clean (0001) surface of ruthenium, reaction PC4H11O3* + PC4H10O3* → P2C8H19O5* + H2O* at a full inhibitor layer of butylphosphonic acid (bound by BuPO3H2 → PC4H10O3* + ½ H2; 5.7 per nm²), 1.57 nm² cell by transition-state theory on rev-vdW-DF2//r²SCAN+rVV10 (remark: r2SCAN+rVV10 missed its lab check on layers' densities and losses; a lower path may exist; other bonds change too) → k_B T² d ln k_fwd/dT at 250 °C 1.54 eV, log10 of the forward rate coefficient in s⁻¹ at 250 °C -1.4, log10 of the one-way (forward) rate per site in s⁻¹ at 250 °C, with no reverse reaction -1.4
CCCCC* dissociation into CCCC* and C* on the Si-terminated Mo3Si(110) surface by RPBE//rev-vdW-DF2 (remark: the barrier may be far too high, as the path may not begin at the reactant's lowest pose) → activation barrier relative to the adsorbed reactant 1.39 eV
clean (111) surface of platinum, reaction MoCl5 → MoCl4* + Cl* at a full inhibitor layer of acetic acid (bound by AcOH → C2H3O2* + ½ H2; 7.2 per nm²), less one molecule per cell,, 1.67 nm² cell by r²SCAN+rVV10 (remark: the inhibitors move aside, over an unknown barrier) → q_Bader of the reacting Pt atom at the transition state 0.17 e, q_Bader of the reacting Mo atom at the transition state 2.06 e, q_Bader of the reacting Cl atom at the transition state -0.37 e
Sn4P3 (tetratin triphosphide) (R-3m), r2SCAN structure by PBEsol → specific Sharvin conductance, (0001) plane 0.288 ×10¹⁵ S/m², specific Sharvin conductance, (10-10) plane 0.428 ×10¹⁵ S/m², specific Sharvin conductance, (11-20) plane 0.439 ×10¹⁵ S/m², specific Sharvin conductance, (10-11) plane 0.425 ×10¹⁵ S/m²
InGaZnO4 (IGZO) (P2/m), Mn-for-Ga substitution (MnGa), Ga and Zn ordered in rows, charge +2, spin 1, about Cs symmetry, nucleus: O with 1 Mn at 1.73 Å, 1 Ga at 2.04 Å and 1 Zn at 2.14 Å, 1.73 Å from the atom with the most spin, mean of 2 alike by HSE06 → isotropic hyperfine parameter a for ¹⁷O -4.29 MHz, oxygen-17 anisotropic hyperfine constant b, defined by A∥ = a + 2b -10.2 MHz, eQV_zz/h at the ¹⁷O nucleus 7.29 MHz, EFG asymmetry parameter η 0.65, spin density integrated over the atom's Voronoi cell -0.003 electrons, PAW-sphere p spin population of the atom -0.015 electrons
ScZn2 (P63/mmc), r2SCAN structure by LAK + Boltzmann transport with a constant mean free path (remark: not checked against measurements) → Δρ_⊥/ρ_0 (orbital, averaged over three axes, Bλ = 100 T·nm) 4.4 %, Δρ_⊥/ρ_0 (orbital, averaged over three axes, Bλ = 1000 T·nm) 76 %, relative resistivity change from orbital motion in a longitudinal magnetic field, averaged over three axes at Bℓ = 100 T nm 2.3 %, relative resistivity change from orbital motion in a longitudinal magnetic field, averaged over three axes at Bℓ = 1000 T nm 31 %
(-111)-oriented monoclinic HfO2 after surface hydroxylation (2.3 × 10¹⁴ terminal and 2.3 × 10¹⁴ bridging OH groups/cm²), Hf atom (in HfI2; bonded to 2 I, and to 3 O of the surface) of the adsorbed product of the step O-H* + O-HfI3* → (O)2HfI2* + HI (earlier: HfI4 binds at O-H and loses I as HI), coverage 0.76 per nm² by r²SCAN ΔSCF on r²SCAN+rVV10 geometries (remark: not checked against measurements; the product may have lower forms; less sure for a transition metal in a compound) → ΔBE(Hf 4f7/2) vs. gas-phase HfI4 (reference Hf bonded to 4 I) -2.22 eV, Hf 4f7/2 CLS in the initial-state approximation, relative to Hf bonded to 4 I in an isolated HfI4 molecule -1.77 eV, final-state relaxation contribution to the Hf 4f7/2 chemical shift from hafnium bonded to 4 iodine atoms in the free HfI4 molecule -0.45 eV
gas-phase dissociative electron attachment e⁻ + MeOCH2CH2OMe → CH3OCH2CH2O + CH3⁻, parent molecule: 1,2-dimethoxyethane by PBE0-D3(BJ)//ωB97X-D3(BJ) (remark: not checked against measurements) → E_th (thermochemical, 0 K) 3.40 eV
substitutional S on Al sites at the RuAl(110)/3C-SiC(111) interface (Si-terminated SiC), one solute atom per 1.64 nm², matched at 13:20 surface cells, rotated by 16.1°, SiC strained by 0.8% and -1.3% by RPBE (remark: the same calculation in r2SCAN missed its lab check; an idealized interface, with no sites tried inside the SiC) → free-surface minus interface segregation energy per solute atom (Rice-Wang, negative = embrittling), with the solute on the RuAl fracture surface -0.46 eV
clean RuAl(110), surface Ru atom (bonded to 6 Al and 4 Ru, and to S of the adsorbate; 0.1 Å above the adsorbate-free surface's top heavy atom; one of 2 alike) beside intact adsorbed MeSH, coverage 1.00 per nm² by r²SCAN on r²SCAN+rVV10 geometries (remark: at best metastable, as a reacted form is lower) → Bader effective charge of ruthenium in the ground state -1.53 e, atoms-in-molecules (AIM) charge on Ru with the core vacancy present and its charge counted -1.41 e
amorphous In-Zn mixed oxide with a molar In-to-Zn ratio of 1:3, Zn atom (bonded to 4 O; 3.71 Å from the defect) at interstitial H (charge -1; as a hydroxyl; nearest metals Zn at 2.2 Å, Zn at 2.4 Å, Zn at 2.4 Å, Zn at 2.4 Å and Zn at 2.4 Å) by HSE06 on r²SCAN geometries (remark: such values missed their lab check; a learned potential made the glass; it may ionize in a larger cell; metals trap two of the electrons, and in HSE06 such forms are almost never as stable as charge +1) → ⁶⁷Zn NMR quadrupolar coupling parameter C_Q 14.0 MHz
Ce-substituted Pbca ZrO2 (antipolar orthorhombic), Ce/(all cations) = 9.38%, stress-free, one quasi-random Zr29Ce3O64 cell by r²SCAN+rVV10 → smallest of the three pseudocubic lattice parameters 5.075 Å, intermediate pseudo-cubic cell parameter 5.125 Å, longest edge of the pseudocubic cell 5.284 Å
pristine molybdenum (110) substrate, surface Mo atom (bonded to 10 Mo, and to N of the adsorbate; 0.1 Å above the adsorbate-free surface's top heavy atom; one of 2 alike) beside intact adsorbed N2H4, coverage 0.89 per nm² by PBEsol ΔSCF on r²SCAN+rVV10 geometries → E_B(Mo 3d5/2) (E_F = 0, calibrated to one experimental line) 227.77 eV, E_B(Mo 3d5/2) − E_B(substrate Mo 3d5/2) -0.13 eV
interstitial O in amorphous In-Ga-Zn oxide (In:Ga:Zn = 2:1:2), charge -1, with O bonded to Zn at 1.98 Å, In at 2.11 Å, In at 2.12 Å, Zn at 2.13 Å by r2SCAN (remark: a learned potential made the glass) → Bader charge q_Bader of that O -1.28 e
gaseous MoCp2(NH2)2⁻, doublet, anion of: diamidobis(cyclopentadienyl)molybdenum by B2GP-PLYP-D3(BJ)//ωB97X-D3(BJ) (remark: a ground state's spin is unsure) → ΔE_el(doublet → quartet) 0.26 eV
gas-phase dissociative electron attachment e⁻ + ZrPhCl3 → ZrPhCl2⁻ + Cl by ωB97M-V//ωB97X-D3(BJ) (remark: not checked against measurements; a ground state's spin is unsure) → E_th (thermochemical, 0 K) 3.79 eV
GaSb (gallium antimonide) (F-43m), (111) intrinsic stacking fault, under 2% compressive biaxial strain in the plane by HSE06 on r²SCAN geometries (remark: not checked against measurements) → planar fault energy 33.6 mJ/m²
gaseous Rh(C5Me5)(CO)2, name: dicarbonyl(pentamethylcyclopentadienyl)rhodium by ωB97X-D3(BJ) → smallest rhodium–carbon internuclear separation (central atom to ligand) 1.867 Å, max. central atom-ligand distance d(Rh-C) 2.280 Å, bond angle ∠(C–Rh–C) 92 deg, C-Rh-C5Me5 angle 134 degrees
wurtzite gallium(III) nitride (P6_3mc), Ge-for-Ga substitution (GeGa), charge +1, no free-carrier scattering, 1e20 defects/cm³, averaged over directions by r²SCAN + T-matrix and Boltzmann transport (remark: this method missed its lab check on dopants that give free carriers; the defect's scattering is probably a little low) → phononic thermal conductivity k_ph at 200 K 350 W/(m K), phononic thermal conductivity k_ph at 400 K 153 W/(m K), phononic thermal conductivity k_ph at 600 K 98.5 W/(m K)
wurtzite AlN with 8.33% La on the cation sublattice, (0001) film at -3% biaxial strain, one quasi-random Al44La4N48 cell, single domain by LDA (remark: not checked against measurements) → piezoelectric coefficient e33 1.17 C/m², piezoelectric coefficient e31 -0.75 C/m², piezoelectric coefficient e15 -0.73 C/m², e31,eff of a substrate-clamped thin film -1.13 C/m²
isolated slab with 12 metal-atom layers built from bulk ferroelectric Pca21 Hf0.5Zr0.5O2 in the (011) orientation, polar axis c, Hf and Zr in alternate planes, bare, faces named by its polarization as cut by r²SCAN on r²SCAN+rVV10 geometries (remark: not checked against measurements) → energy of the parent bulk crystal relative to the bulk monoclinic (P21/c) phase 54.6 meV per cation
ZrO2 (polar orthorhombic Pca2₁) doped with Er on 6.25% of the cation sublattice and charge-balanced by vacancies on 1.56% of O sites, (111) film at -2% biaxial strain, one quasi-random Zr30Er2O63 cell by r²SCAN+rVV10 → density ρ 6.318 g cm⁻³, effective frequency of the polar phonons 308 cm^-1
W_Se in free-standing monolayer 2H-WSe2 under 4% biaxial tensile strain by HSE06 (remark: such values missed their lab check) → transition level ε(+2/+1) measured from the VBM -0.45 eV, transition level ε(+2/+1) measured down from the CBM 1.94 eV, ε(+2/+1) vs. vacuum -6.04 eV, transition level ε(+1/0) measured from the VBM 0.29 eV, transition level ε(+1/0) measured down from the CBM 1.20 eV, ε(+1/0) vs. vacuum -5.30 eV
InAs (F-43m) with Te on 3.12% of the As sites (5.6×10²⁰ cm⁻³), periodic array of neutral dopants, at the undoped r2SCAN+rVV10 lattice, no spin-orbit coupling by TASK on r²SCAN geometries (remark: the same calculation in HSE06 missed its lab check; the sampled k-points may miss some valleys) → Fermi level relative to the valence band maximum 1.918 eV, upward shift of the absorption onset energy 1.389 eV, conduction-electron optical mass m_opt 0.264 m_0, bare free-carrier plasmon energy 1.70 eV